According to r2SCAN+U+rVV10, CsTlWCl6 (P312) has a Cs 5p orbital occupancy per atom of 6.0, a cesium 5p band centre (filled states only, valence band top at zero) of -7.37 eV, a Tl 6s orbital occupancy per atom of 2.0, a thallium 6s band centre (filled states only, valence band top at zero) of -3.61 eV, a Tl 6p orbital occupancy per atom of 0.7 and a W 5d orbital occupancy per atom of 4.2.
At the r²SCAN level, Mn3RuS6 (R-3) shows a Ru atomic magnetic moment μ(Ru) of -0.07 μB and a S atomic magnetic moment μ(S) of -0.08 μB.
At the r2SCAN shifted to the HSE06 gap level, CaBi(BF4)F6 (P2_1/c) shows a refractive index along the a axis at 589 nm of 1.47, a n(589 nm, E ⊥ ab) of 1.49 and a b-axis refractive index at 589 nm of 1.50.
According to r2SCAN+U, Fe3Te3O9(TeO3) (P2_1/c) has a dNN(Te–O) of 1.86 Å and a dNN(Fe–O) of 1.95 Å.